crystal	symmetry	system	method	result
ScYGaN₃	C2/c, no. 15	-	optB88-vdW	computed minimum direct band gap 0.957 eV
Cd2Hg2SeSTe2	Pmm2	-2.25% biaxial strain in the (010) plane, other dimensions held	PBE+D4	computed electronic band gap 0.0 eV
Fe₃Co₂Ni	P4/mmm, no. 123	+1.5% biaxial strain in the (001) plane	PET-OMat-S (machine-learned potential)	volume per atom 12 A^3/atom
CuInSSe	Pmm2, no. 25	-2.25% uniaxial strain along [100]	PBEsol	longest Se–X distance (X = first-shell neighbor) 2.587 Å; mean transverse normal strain 0.768 %